1. Ti3TeI4Br3 [P3m1]: HSE06 calculated least direct gap 2.13 eV, calculated band gap with spin-orbit coupling 1.92 eV